First-principles data

| Crystal | Symmetry | System | Functional | Result |
|---|---|---|---|---|
| ThCr2Si2-type BaRh2As2 | - | ruthenium dopant on a rhodium site, 10% Ru substitution | r²SCAN | density of states within about 0.4 eV of the Fermi energy 0.609 states/eV per atom |
| Sc4CoZnGa2 | R-3m | neutral zinc on the cobalt site, supercell size: 32 atoms | HSE06 | density of states within about 0.4 eV of the Fermi energy 0.370 states/eV per atom; spin polarization ratio near the Fermi energy 4.45 %; cell spin magnetic moment 1.384 μB; max. atomic spin moment m_s 1.876 μB |